Computed values

r2SCAN run on RuPdCu intermetallic [R-3m] finished: bulk modulus B0 = 214 GPa
PBEsol run on ZrNiAs [Pnma] finished: bulk modulus B0 = 178 GPa